Simulation summary

Calculations on CoMnFeCrN4 (Pc, #7) with r²SCAN yield a maximum on-site magnetic moment of 3.29 μB, a magnetization of 0.27 T and a modulus of the electron spin polarization P(EF) of 100 %. Calculations on Mg12Cd2Zn4Ni3O21 (Cm, #8) with r2SCAN+U (remark: the magnetic order is undecided) yield a maximum on-site magnetic moment of 1.68 μB, a magnetization of 0.17 T and a ferromagnetic stabilization energy relative to the lowest competing magnetic order of 0.0 meV per magnetic atom. Calculations on SnTc2O6 (P4_2/mnm, #136) with HSE06 yield a maximum on-site magnetic moment of 1.72 μB, a magnetization of 0.00 T and a ferromagnetic stabilization energy relative to the lowest competing magnetic order of -95 meV per magnetic atom. Calculations on MoCo3Ni3 (P21/m) with r²SCAN (remark: the magnetic order is undecided) yield a maximum on-site magnetic moment of 2.03 μB, a magnetization of 0.80 T and a modulus of the electron spin polarization P(EF) of 25 %. Calculations on FeGeTe3 (C2/m, #12) with r2SCAN+rVV10 yield a maximum on-site magnetic moment of 2.88 μB, a magnetization of 0.00 T, a modulus of the electron spin polarization P(EF) of 0.00 % and a ferromagnetic stabilization energy relative to the lowest competing magnetic order of -116 meV per magnetic atom. With r2SCAN+U+rVV10, we obtain for CuCoO(AsO4) (P-1, #2) a maximum on-site magnetic moment of 2.92 μB, a magnetization of 0.00 T and a ferromagnetic stabilization energy relative to the lowest competing magnetic order of -35 meV per magnetic atom. Calculations on MgTa2Mn (P4/mmm) with r²SCAN yield a maximum on-site magnetic moment of 3.51 μB, a magnetization of 0.62 T, a modulus of the electron spin polarization P(EF) of 46 % and a ferromagnetic stabilization energy relative to the lowest competing magnetic order of 4 meV per magnetic atom. Calculations on CrAgAl2 (P4/mmm, #123) with r²SCAN yield a maximum on-site magnetic moment of 2.78 μB, a magnetization of 0.23 T, a modulus of the electron spin polarization P(EF) of 15 % and a ferromagnetic stabilization energy relative to the lowest competing magnetic order of -32 meV per magnetic atom. Calculations on ZrFe2Cu (R3m, #160) with r²SCAN yield a maximum on-site magnetic moment of 2.54 μB, a magnetization of 0.07 T, a modulus of the electron spin polarization P(EF) of 53 % and a ferromagnetic stabilization energy relative to the lowest competing magnetic order of -28 meV per magnetic atom. With r2SCAN+U+rVV10, we obtain for Cr3Si4O12 (P2_1, #4) (remark: the magnetic order is undecided) a maximum on-site magnetic moment of 3.15 μB, a magnetization of 0.11 T and a ferromagnetic stabilization energy relative to the lowest competing magnetic order of -7 meV per magnetic atom. Calculations on Cr2Ga3Si (P4mm, #99) with r²SCAN yield a maximum on-site magnetic moment of 3.42 μB, a magnetization of 0.00 T, a modulus of the electron spin polarization P(EF) of 0.00 % and a ferromagnetic stabilization energy relative to the lowest competing magnetic order of -218 meV per magnetic atom. Calculations on Mn3Co (Cmcm) with r²SCAN yield a maximum on-site magnetic moment of 3.59 μB, a magnetization of 1.01 T, a modulus of the electron spin polarization P(EF) of 6 % and a ferromagnetic stabilization energy relative to the lowest competing magnetic order of -245 meV per magnetic atom. Calculations on RhOSe (R-3m, #166) with r2SCAN+rVV10 (remark: the magnetic order is undecided) yield a maximum on-site magnetic moment of 0.15 μB, a magnetization of 0.04 T, a modulus of the electron spin polarization P(EF) of 23 % and a ferromagnetic stabilization energy relative to the lowest competing magnetic order of 1 meV per magnetic atom. Calculations on Co4B2H (I-42m) with r²SCAN (remark: the magnetic order is undecided) yield a maximum on-site magnetic moment of 1.26 μB, a magnetization of 0.00 T, a modulus of the electron spin polarization P(EF) of 0.00 % and a ferromagnetic stabilization energy relative to the lowest competing magnetic order of -2 meV per magnetic atom. With r²SCAN, we obtain for Sr3Sc3Sb4 (Cm, #8) (remark: the magnetic order is undecided) a maximum on-site magnetic moment of 0.27 μB, a magnetization of 0.04 T, a modulus of the electron spin polarization P(EF) of 98 % and a ferromagnetic stabilization energy relative to the lowest competing magnetic order of 2 meV per magnetic atom. With r²SCAN, we obtain for CrFe3Ru4 (P4/mmm, #123) a maximum on-site magnetic moment of 3.29 μB, a magnetization of 0.00 T and a modulus of the electron spin polarization P(EF) of 0.00 %. With r2SCAN+rVV10, we obtain for Fe3TaSe5 (P-1, #2) a maximum on-site magnetic moment of 3.11 μB, a magnetization of 0.00 T, a modulus of the electron spin polarization P(EF) of 0.00 % and a ferromagnetic stabilization energy relative to the lowest competing magnetic order of -176 meV per magnetic atom. Calculations on NbCo2As3 (R-3m, #166) with r2SCAN+rVV10 yield a maximum on-site magnetic moment of 0.73 μB, a magnetization of 0.00 T, a modulus of the electron spin polarization P(EF) of 0.00 % and a ferromagnetic stabilization energy relative to the lowest competing magnetic order of -6 meV per magnetic atom. With r²SCAN, we obtain for ZnCo4S5 (I-4m2, #119) a maximum on-site magnetic moment of 2.21 μB, a magnetization of 0.00 T and a ferromagnetic stabilization energy relative to the lowest competing magnetic order of -193 meV per magnetic atom. Calculations on Sr2LaYFe2Al2O11 (P4/mmm) with r2SCAN+U yield a maximum on-site magnetic moment of 3.82 μB, a magnetization of 0.00 T and a ferromagnetic stabilization energy relative to the lowest competing magnetic order of -325 meV per magnetic atom. Calculations on Mn2CuHg (Fm-3m, #225) with r²SCAN yield a maximum on-site magnetic moment of 4.10 μB, a magnetization of 0.00 T, a modulus of the electron spin polarization P(EF) of 0.00 % and a ferromagnetic stabilization energy relative to the lowest competing magnetic order of -31 meV per magnetic atom. With r2SCAN+rVV10, we obtain for Co3In3P4 (P2_1/m, #11) (remark: the magnetic order is undecided) a maximum on-site magnetic moment of 0.27 μB, a magnetization of 0.03 T, a modulus of the electron spin polarization P(EF) of 14 % and a ferromagnetic stabilization energy relative to the lowest competing magnetic order of 0.0 meV per magnetic atom. Calculations on Sc12Co7B16 (P6/mmm, #191) with r²SCAN (remark: the magnetic order is undecided) yield a maximum on-site magnetic moment of 1.67 μB, a magnetization of 0.28 T, a modulus of the electron spin polarization P(EF) of 1 % and a ferromagnetic stabilization energy relative to the lowest competing magnetic order of 2 meV per magnetic atom. Calculations on Mn3MoN4 (P-43m) with r²SCAN yield a maximum on-site magnetic moment of 3.66 μB, a magnetization of 0.00 T and a ferromagnetic stabilization energy relative to the lowest competing magnetic order of -393 meV per magnetic atom.